{"formula": "CdBrF", "sg": "P4/nmm", "xc": "G0W0 from r2SCAN (with r2SCAN's spin-orbit coupling added)", "calculated spin-orbit-corrected G0W0 minimum direct gap [eV]": 3.99, "calculated G₀W₀+SOC gap difference Eg(direct) − Eg(fundamental) [eV]": 0.22}